DFT results

the aqueous cleavage of the W-O bond of WO2(OH)-OWO2OH (a cluster model of WO3) by HF (3 further explicit waters, etchant at 1 mol/L, a path on which the metal first binds the new group) was studied in LC-ωPBE-D3(BJ)/SMD//B3LYP-D4 (remark: this method missed its lab check; the metal has fewer neighbors than in many solids, so may react far more easily than its film; the metal may hold too few waters; ωB97M-V's barriers on metals are below measured ones; forms with a further bridge, which can be much lower, were left out), where its overall free-energy barrier ΔG‡ (25 °C, largest climb from the reactants or any earlier minimum) equals 51.8 kJ/mol and its log10 k (Eyring, per bond, k in s⁻¹, 25 °C, 1 M etchant) equals 3.7. Within PBE0-D3(BJ)/SMD//B3LYP-D4, the aqueous cleavage of the Ti-N bond of Ti(OH)3-NHTi(OH)3 (a cluster model of the oxidised surface of a nitride of Ti) by two HF (microsolvated by 3 additional H2O, c(preassociated etchant) = 1 mol/L, entering ligand first adds to the metal center) (remark: this method missed its lab check; the metal has fewer neighbors than in many solids, so may react far more easily than its film; the metal may hold too few waters; ωB97M-V's barriers on metals are below measured ones; forms with a further bridge, which can be much lower, were left out) is found to have an overall free-energy barrier ΔG‡ (25 °C, largest climb from the reactants or any earlier minimum) of 33.8 kJ/mol and a per-bond log10 TST rate (rate in s⁻¹) for 1 M preassociated etchant at T = 25 °C of 6.9. Within ωB97M-V/SMD//B3LYP-D4, the aqueous cleavage of the Si-N bond of Si(NH2)2(OH)-NHSiH3 (a cluster model of silicon nitride) by OH⁻ (4 further explicit waters, etchant at 1 mol/L, associative path) (remark: this method missed its lab check; ωB97M-V's Si-N barriers are far below those from measured etch rates) is found to have an overall free-energy barrier ΔG‡ (25 °C, largest climb from the reactants or any earlier minimum) of 55.6 kJ/mol, a log10 k (Eyring, per bond, k in s⁻¹, 25 °C, 1 M etchant) of 3.1 and a log k_2 (Eyring, per bond, k_2 in M⁻¹ s⁻¹, 25 °C, infinite dilution) of 3.9. Within LC-ωPBE-D3(BJ)/SMD//B3LYP-D4, hydrolytic cleavage of the silicon–carbon bond of the low-k organosilicate model compound Si(OH)3-CH3 by H3O⁺ in aqueous acid (4 additional explicit water molecules, 1 M etchant, dissociative pathway) (remark: this method missed its lab check; a structure keeps a stray imaginary mode; probably too high, as the hydronium must stay beside the bond) is found to have an overall free-energy barrier ΔG‡ (25 °C, largest climb from the reactants or any earlier minimum) of 169.0 kJ/mol and a log10 k (Eyring, per bond, k in s⁻¹, 25 °C, 1 M etchant) of -16.8. the attack of the HO2⁻ anion on the Si-N bond of the silicon nitride model cluster Si(NH2)(OH)2-NH2 in aqueous solution, cleaving it with the O-O bond of the anion preserved (3 added explicit waters, c(etchant) = 1 mol/L, associative path instead of the lowest path located) was studied in r2SCAN-D4/SMD//B3LYP-D4 (remark: this method missed its lab check; ωB97M-V's Si-N barriers are far below those from measured etch rates), where its overall free-energy barrier ΔG‡ (25 °C, largest climb from the reactants or any earlier minimum) equals 29.5 kJ/mol. Within ωB97M-V/C-PCM//B3LYP-D4, acid hydrolysis of the Hf–O bond in the HfO2 cluster model Hf(OH)3-OHf(OH)3 by aqueous H3O⁺ (extra explicit H2O: 6, etchant: 1 mol/L, reaction type: hydrolysis) (remark: this method missed its lab check; the metal has fewer neighbors than in many solids, so may react far more easily than its film; the metal may hold too few waters; ωB97M-V's barriers on metals are below measured ones; forms with a further bridge, which can be much lower, were left out) is found to have an overall free-energy barrier ΔG‡ (25 °C, largest climb from the reactants or any earlier minimum) of 80.7 kJ/mol and a log10 k (Eyring, per bond, k in s⁻¹, 25 °C, 1 M etchant) of -1.4. Si-O scission of Si(CF3)(OH)2-OSiH3 by OH⁻ in water, modelling a low-k film or a silane-derived monolayer (explicit solvation by 3 further H2O, 1 mol dm⁻³ etchant, by an associative mechanism) was studied in r2SCAN-D4/SMD//B3LYP-D4 (remark: this method missed its lab check), where its overall free-energy barrier ΔG‡ (25 °C, largest climb from the reactants or any earlier minimum) equals 47.8 kJ/mol and its log10 k (Eyring, per bond, k in s⁻¹, 25 °C, 1 M etchant) equals 4.4. the cleavage of the Si–Cl bond in SiH3-Cl by aqueous HF (explicit solvation by 3 further H2O, 1 mol dm⁻³ etchant, by an associative mechanism) was studied in LC-ωPBE-D3(BJ)/SMD//B3LYP-D4 (remark: this method missed its lab check), where its overall free-energy barrier ΔG‡ (25 °C, largest climb from the reactants or any earlier minimum) equals 28.1 kJ/mol and its log10 k (Eyring, per bond, k in s⁻¹, 25 °C, 1 M etchant) equals 7.9. Within LC-ωPBE-D3(BJ)/SMD//B3LYP-D4, aqueous-phase rupture of the Si–N linkage in Si(CH3)2(NH2)-NHSiH3, a cluster mimicking SiCN, by HF2⁻ in the presence of NH4⁺ (associative route in 1 M pre-associated etchant with 3 extra explicit solvent waters) (remark: this method missed its lab check; probably overstates the barrier, as another protonated group would leave first; ωB97M-V's Si-N barriers are far below those from measured etch rates) is found to have an overall free-energy barrier ΔG‡ (25 °C, largest climb from the reactants or any earlier minimum) of 36.0 kJ/mol and a per-bond log10 TST rate (rate in s⁻¹) for 1 M preassociated etchant at T = 25 °C of 6.5. the breaking of the silicon-silicon bond in SiH2(SiH3)-SiH3 (a molecular model of silicon) by the OH⁻ ion in water (microsolvated with 1 extra H2O, 1 mol·L⁻¹ etchant, associative (via adduct)) was studied in ωB97M-V/SMD//B3LYP-D4 (remark: this method missed its lab check; the vibrations don't confirm a saddle; with so few waters the barrier may be far off), where its overall free-energy barrier ΔG‡ (25 °C, largest climb from the reactants or any earlier minimum) equals 32.7 kJ/mol, its log10 k (Eyring, per bond, k in s⁻¹, 25 °C, 1 M etchant) equals 7.1 and its log k_2 (Eyring, per bond, k_2 in M⁻¹ s⁻¹, 25 °C, infinite dilution) equals 7.1. the Si–O bond-breaking reaction of the OH⁻ anion with the silylated oxide or low-κ film model cluster Si(OH)3-OSi(CH3)3 in water (explicit solvation by 3 further H2O, 1 mol dm⁻³ etchant, by an associative mechanism) was studied in LC-ωPBE-D3(BJ)/SMD//B3LYP-D4 (remark: this method missed its lab check), where its overall free-energy barrier ΔG‡ (25 °C, largest climb from the reactants or any earlier minimum) equals 55.2 kJ/mol and its log10 k (Eyring, per bond, k in s⁻¹, 25 °C, 1 M etchant) equals 3.1. Within ωB97M-V/SMD//B3LYP-D4, B–O bond cleavage in B(OH)2-OSi(OH)3 (a borosilicate glass cluster model) by HF in aqueous solution (1 further explicit water, etchant at 1 M, a competing associative pathway, the lowest found being a different one) (remark: this method missed its lab check) is found to have an overall free-energy barrier ΔG‡ (25 °C, largest climb from the reactants or any earlier minimum) of 70.0 kJ/mol. the wet-etch step in which aqueous F⁻ together with NH4⁺ breaks the Si-Ge bond of SiH3-GeH3 (cluster model for SiGe) (associative route in 1 M pre-associated etchant with 3 extra explicit solvent waters) was studied in ωB97M-V/SMD//B3LYP-D4 (remark: this method missed its lab check; ωB97M-V's barriers for Ge and SiGe are far above those from measured etch rates), where its overall free-energy barrier ΔG‡ (25 °C, largest climb from the reactants or any earlier minimum) equals 73.7 kJ/mol and its per-bond log10 TST rate (rate in s⁻¹) for 1 M preassociated etchant at T = 25 °C equals -0.1. Within ωB97M-V/C-PCM//B3LYP-D4, the aqueous GaF2(H2O)-OGa(OH)2(H2O) + F⁻ reaction (Ga–O cleavage, Ga2O3 cluster model) (3 added explicit waters, c(etchant) = 1 mol/L, via initial addition of the new group to the metal) (remark: this method missed its lab check; the metal has fewer neighbors than in many solids, so may react far more easily than its film; the metal may hold too few waters; ωB97M-V's barriers on metals are below measured ones; forms with a further bridge, which can be much lower, were left out) is found to have an overall free-energy barrier ΔG‡ (25 °C, largest climb from the reactants or any earlier minimum) of 42.5 kJ/mol and a log10 k (Eyring, per bond, k in s⁻¹, 25 °C, 1 M etchant) of 5.4. HF-mediated Si–N bond cleavage in the Si(NH2)2(OH)-NHSiH3 cluster model of SiN_x in water (no further explicit solvent waters, etchant at 1 M, associative alternative path, not the lowest located) was studied in ωB97M-V/C-PCM//B3LYP-D4 (remark: this method missed its lab check; ωB97M-V's Si-N barriers are far below those from measured etch rates), where its overall free-energy barrier ΔG‡ (25 °C, largest climb from the reactants or any earlier minimum) equals 121.5 kJ/mol. Within r2SCAN-D4/SMD//B3LYP-D4, the aqueous cleavage of the Zn-O bond of Zn(OH)(H2O)2-OGa(OH)2(H2O) (a cluster model of an oxide of In, Ga, Zn or Sn, such as IGZO or ITO) by H2O2 (keeping its O-O bond) (3 added explicit waters, c(etchant) = 1 mol/L, via initial addition of the new group to the metal) (remark: this method missed its lab check; the metal has fewer neighbors than in many solids, so may react far more easily than its film; the metal may hold too few waters; ωB97M-V's barriers on metals are below measured ones; forms with a further bridge, which can be much lower, were left out) is found to have an overall free-energy barrier ΔG‡ (25 °C, largest climb from the reactants or any earlier minimum) of 20.3 kJ/mol and a log10 k (Eyring, per bond, k in s⁻¹, 25 °C, 1 M etchant) of 9.2. Within LC-ωPBE-D3(BJ)/SMD//B3LYP-D4, the aqueous cleavage of the Si-N bond of SiF3-N(SiH3)2 (a cluster model of silicon nitride) by H3PO4 (6 further explicit waters, etchant at 1 mol/L, associative path) (remark: this method missed its lab check; ωB97M-V's Si-N barriers are far below those from measured etch rates) is found to have an overall free-energy barrier ΔG‡ (25 °C, largest climb from the reactants or any earlier minimum) of 32.4 kJ/mol and a log10 k (Eyring, per bond, k in s⁻¹, 25 °C, 1 M etchant) of 7.1. Within r2SCAN-D4/SMD//B3LYP-D4, Si(OH)3-F + H3O⁺(aq) (acid hydrolysis, Si–F cleavage) (explicit solvation by 6 further H2O, 1 mol dm⁻³ etchant, by an associative mechanism) (remark: this method missed its lab check; probably too high, as the hydronium must stay beside the bond) is found to have an overall free-energy barrier ΔG‡ (25 °C, largest climb from the reactants or any earlier minimum) of 64.7 kJ/mol and a log10 k (Eyring, per bond, k in s⁻¹, 25 °C, 1 M etchant) of 1.5. the aqueous cleavage of the Si-O bond of SiF3-OTi(OH)3 (a cluster model of a silicate of Ti) by HF2⁻ (3 further explicit waters, etchant at 1 mol/L, an alternative to the lowest path found, associative path) was studied in LC-ωPBE-D3(BJ)/SMD//B3LYP-D4 (remark: this method missed its lab check; the metal has fewer neighbors than in many solids, so may react far more easily than its film; the metal may hold too few waters; forms with a further bridge, which can be much lower, were left out), where its overall free-energy barrier ΔG‡ (25 °C, largest climb from the reactants or any earlier minimum) equals 66.0 kJ/mol. Within ωB97M-V/SMD//B3LYP-D4, the wet-etch step in which OH⁻(aq) cleaves the Si-Si bond of SiH3-SiH3 (cluster model of Si) (explicit solvation by 6 further H2O, 1 mol dm⁻³ etchant, by an associative mechanism) (remark: this method missed its lab check) is found to have an overall free-energy barrier ΔG‡ (25 °C, largest climb from the reactants or any earlier minimum) of 48.1 kJ/mol, a log10 k (Eyring, per bond, k in s⁻¹, 25 °C, 1 M etchant) of 4.4 and a log k_2 (Eyring, per bond, k_2 in M⁻¹ s⁻¹, 25 °C, infinite dilution) of 4.4. Within ωB97M-V/C-PCM//B3LYP-D4, the Si-N bond-breaking reaction in wet etching of silicon nitride by aqueous F⁻ (cluster model SiF3-NHSiF3) (3 added explicit waters, c(etchant) = 1 mol/L, associative path instead of the lowest path located) (remark: this method missed its lab check; ωB97M-V's Si-N barriers are far below those from measured etch rates) is found to have an overall free-energy barrier ΔG‡ (25 °C, largest climb from the reactants or any earlier minimum) of 57.7 kJ/mol. the aqueous oxidation of the Si-Si bond of SiH2(OH)-SiH3 (a cluster model of silicon) by H2SO5 (3 further explicit waters, etchant at 1 mol/L, its parts already together, multistep oxidation) was studied in ωB97M-V/SMD//B3LYP-D4 (remark: this method missed its lab check), where its overall free-energy barrier ΔG‡ (25 °C, largest climb from the reactants or any earlier minimum) equals 86.8 kJ/mol and its per-bond log10 TST rate (rate in s⁻¹) for 1 M preassociated etchant at T = 25 °C equals -2.4. the aqueous cleavage of the Si-Si bond of SiF-Si across the dimer of a nine-atom cage cut from Si(100) and capped with H (a cluster model of silicon) by water (pure water, 3 explicit water molecules added, via the associative pathway) was studied in ωB97M-V/SMD//B3LYP-D4 (remark: this method missed its lab check), where its overall free-energy barrier ΔG‡ (25 °C, largest climb from the reactants or any earlier minimum) equals 76.6 kJ/mol and its log10 of the per-bond transition state theory rate in s⁻¹ at 25 °C in pure H2O equals -0.6. Within ωB97M-V/SMD//B3LYP-D4, the aqueous cleavage of the Si-O bond of Si(OH)3-OSi(CH3)3 (a cluster model of a silylated oxide or low-k film) by water (3 further explicit waters, in pure water, an alternative to the lowest path found, associative path) (remark: this method missed its lab check) is found to have an overall free-energy barrier ΔG‡ (25 °C, largest climb from the reactants or any earlier minimum) of 104.9 kJ/mol.